Computed values

TiTa2NbC4 (R3m), -1% biaxial strain in the (0001) plane | rev-vdW-DF2 | average DOS within approximately ±0.2 eV of the Fermi level: 0.303 states/eV per atom
Y2Al2GeSi (Amm2), at 16 GPa | PBEsol | average DOS within approximately ±0.2 eV of the Fermi level: 0.266 states/eV per atom